Simulation summary

At the hybrid DFT (HSE06) level, α-Dy2S3 (remark: 4f levels left out) shows a calculated minimum direct energy gap of 1.30 eV. Experiment gives it a band gap of 1.77 eV (orthorhombic).
At the hybrid DFT (HSE06) level, AgSbTeO6 (space group No. 163) shows a calculated minimum direct energy gap of 1.90 eV and a calculated electronic band gap Eg with SOC included of 1.85 eV.
At the hybrid DFT (HSE06) level, CaGa2Te4 (space group Cccm) shows a calculated minimum direct energy gap of 1.22 eV.
At the hybrid DFT (HSE06) level, LaTa7O19 (space group No. 188) shows a calculated minimum direct energy gap of 4.72 eV and a calculated electronic band gap Eg with SOC included of 4.59 eV.